Simulation summary

Crystal  Symmetry  Case  Theory  Remark  Result
rhombohedral AlAs₃Ga₃P  #160  at 2 GPa  HSE06  without LO-TO splitting  highest optical phonon frequency at Γ 398 1/cm
trigonal zirconium selenide (Zr₂Se)  #164  on the lattice of Zr2S  SCAN  -  density of states N(E) averaged over approximately EF ± 0.2 eV 0.334 states/eV per atom; average vF 3.226 10⁵ m/s
cubic MgZrIrMn intermetallic  #216  -  PBEsol  -  atomic volume 16.3 Å^3/atom
trigonal Al₂As₃B  #156  -  MN12-SX  -  theoretical bandgap energy 1.20 eV